DFT results

| Crystal | Space group | Theory | Result |
|---|---|---|---|
| In$_{4}$AlGaP$_{4}$As$_{2}$ | Cm | PBE | ρ 4.518 g/cc; mean nearest-neighbour (NN) spacing 2.483 Å; unit cell dimension a 18.12 Å; b lattice parameter 4.155 Å; c 8.321 Å; angle β between the conventional lattice vectors a and c 103.2 degrees |
| Ba$_{2}$Cl$_{3}$F | Pmc2$_{1}$ | PBEsol | ρ 4.380 g/cc; mean nearest-neighbour (NN) spacing 2.896 Å; unit cell dimension a 4.574 Å; b lattice parameter 8.688 Å; c 7.633 Å; average distance from F to its 3 nearest neighbors 2.738 Å |
| Be2Zn4Te2SSe3 | Cm | PBEsol | ρ 5.101 g/cc; mean nearest-neighbour (NN) spacing 2.344 Å; unit cell dimension a 17.23 Å; b lattice parameter 3.943 Å; c 7.936 Å; angle β between the conventional lattice vectors a and c 103.9 degrees |
| Mg$_{5}$Zn$_{3}$S$_{6}$SeTe | Cm | PBEsol | ρ 3.268 g/cc; mean nearest-neighbour (NN) spacing 2.400 Å; unit cell dimension a 27.00 Å; b lattice parameter 3.998 Å; c 6.975 Å; angle β between the conventional lattice vectors a and c 104.7 degrees |
| lead molybdenum tungsten oxide Pb$_{4}$MoWO$_{10}$ | Cm | PBE | ρ 7.041 g/cc; mean nearest-neighbour (NN) spacing 1.998 Å; unit cell dimension a 14.40 Å; b lattice parameter 5.951 Å; c 7.527 Å; angle β between the conventional lattice vectors a and c 111.9 degrees |
| ZrOTe | P2$_{1}$3 | PBE | ρ 6.902 g/cc; mean nearest-neighbour (NN) spacing 2.404 Å; unit cell dimension a 6.091 Å; average distance from Te to its 11 nearest neighbors 3.170 Å |
| SiGe3C2O2S2 | P1 | PBE | ρ 3.436 g/cc; mean nearest-neighbour (NN) spacing 1.882 Å; unit cell dimension a 5.675 Å; b lattice parameter 5.800 Å; c 5.835 Å; average distance from Ge to its 2 nearest neighbors 1.848 Å |
| Cd2MgZn3O6 | Cm | PBE | ρ 5.442 g/cc; mean nearest-neighbour (NN) spacing 2.030 Å; unit cell dimension a 12.50 Å; b lattice parameter 3.391 Å; c 8.031 Å; angle β between the conventional lattice vectors a and c 104.0 degrees |